formula & case & functional & remark & number of contacts from film Ti to electrode O, normalized by interface area [per nm²] & shortest Ti(film)–O(electrode) distance [Å] & mean contact distance d(Ti_film–O_electrode) [Å] & number of contacts from film O to electrode Sr, normalized by interface area [per nm²] & shortest O(film)–Sr(electrode) distance [Å] & mean contact distance d(O_film–Sr_electrode) [Å] \\
\hline
(001)-oriented SrRuO$_3$/P4mm-BaTiO$_3$/SrRuO$_3$ heterostructure with SrO-terminated electrodes under short-circuit boundary conditions & 17 cation planes thick, ending in TiO2, cubic perovskite SrRuO3 strained to fit the film, abrupt single-domain model, with Zr in place of all the outermost cations at its top interface, polarized away from the top interface, at the interface that the polarization points toward & r²SCAN+rVV10 & not checked against measurements & 6.4 & 1.83 & 1.83 & 25.4 & 2.81 & 2.81 \\